Q: What does r²SCAN give for Hf₄As₈O₂₇ (space group P1)?
A: The volume is 18 Å³/atom.

Task: estimate the r2SCAN+D4 result for 1T-zirconium ditelluride.
Answer: exfoliation energy 16.1 meV/Å²

Q: What does band alignment (HSE06, as a correction to r2SCAN+rVV10) give for the Rb₃Rh₂I₉ (0001) surface (space group R3m)?
A: The limiting barrier from rutile TiO2 by HSE06 is -2.36 eV, the barrier for holes from rutile TiO2 by HSE06 is -2.36 eV and the barrier for electrons from rutile TiO2 by HSE06 at the most stable face is 0.71 eV.

Task: estimate the LDA result for H at an interstitial site in 4H-gallium(III) arsenide.
Answer: binding energy of one added H atom -1.46 eV, volume that one added H atom takes up 4.3 Å³ and change of the cell's net moment with one H atom added 0.00 μB

Task: estimate the r2SCAN with the RPA's correction result for a neutral Al vacancy in Os2VAl (space group Fm-3m).
Answer: energy of a vacancy of Al with the RPA's correction 4.14 eV

Q: What does r²SCAN give for SmIrIn (space group P6̄2m) (remark: 4f moments left out)?
A: The net magnetic moment is 0.0 μB/atom.

Task: estimate the RPBE result for the MoFeP (112̄1) surface (space group P6̄2m).
Answer: adsorption energy of whole N2 in RPBE -0.48 eV

Q: What does r²SCAN give for Hf₇ZrO₁₆ (space group P1̄)?
A: The shear modulus is 102 GPa and the Young's modulus is 262 GPa.